Formula, Space group, Case, Functional, Remark, Net spin moment of the cell [μB], Largest spin moment on one atom [μB]
La2Si3O9, P6_3/m, "aluminum atom occupying a silicon lattice site (Al_Si), on 1 of 6 sublattice sites", LDA, doubtful, 0.482, 0.079
MgCdSn2O6, R3, "neutral Sn vacancy (site 2 of 2), 40-atom cell", PBE+D3, -, 4, 0.569
Ge3Si3N8, Cc, "Bi substituting for Ge (site 3 of 3), 1 in 6", GGA-PBEsol, "doubtful: the moment doesn't fit the electron count, so bands are partly filled on this k-mesh", 0.500, 0.084
Na6S2O8FCl, Fm-3m, "neutral Cl-on-S antisite, 36-atom cell", PBE+D3, -, 1, 0.193
MgGeO3, R32, "neutral vacancy on the germanium sublattice (V_Ge), cell size N_atoms = 40", GGA-PBE, -, 4, 0.625
TiTaO4, I4_1md, "manganese atom occupying a titanium lattice site (Mn_Ti), 25% Mn substitution", HSE03, -, 6.988, 4.126
MgZn2O3, Cm, "neutral vacancy on the magnesium sublattice (V_Mg) (site 1 of 2), cell size N_atoms = 36", r²SCAN, -, 2, 0.295
ordered AlAs0.5Sb0.25P0.25, R3m, "neutral arsenic-on-aluminum antisite (As_Al) (next to 1 As and 3 Sb), cell size N_atoms = 32", LDA, -, 0.090, 0.014